Formula  Case  Theory  Remark  Result
Si(110), with one H on each top Si atom  etch step (*Si)(*SiH)2Si• + Br2(g) → (*Si)(*SiH)2SiBr + Br(g) (the dangling bond taking Br from Br2), 1.25 nm² cell  r2SCAN+rVV10  not checked against measurements  desorption energy of the gas-phase product 0.50 eV
amorphous SiO₂ film surface carrying 4.1 fluorine atoms per nm²  etch step (*O)SiF3 + Cl(g) → *O• + SiClF3(g) (Cl• breaking the last Si-O back bond, from the Si side; once the site has reacted with 1 HF), starting geometry around one Si atom: Si-F bonds of 1.56, 1.56 and 1.57 Å, Si-O bond of 1.60 Å, in a cell of 1.45 nm²  r2SCAN+rVV10  not checked against measurements; one patch of a glass that a learned potential made; one site of one small amorphous model; the surface is metastable, as it has a lower form  product desorption energy 0.47 eV
a-Si₃N₄ with 4.3 NH₂/nm² and 4.3 NH/nm²  etch step (*N)2Si(OH)2 + H2O(g) + H2O(g) → (*N)Si(OH)3 + *NH + H2O(g) (H2O breaking the Si-N back bond, with a second H2O as the proton's relay; once the site has reacted with 1 H2O), at the Si atom initially bonded to two O (1.65, 1.66 Å) and two N (1.74, 1.74 Å), 1.74 Å bond cleaved, 1.16 nm² surface cell  r2SCAN+rVV10  not checked against measurements; a better way to the gas may need less; its edge-sharing tetrahedra may be unusually reactive; one patch of a glass that a learned potential made; one site of one small amorphous model; the surface is metastable, as it has a lower form  desorption energy of the gas-phase product 0.39 eV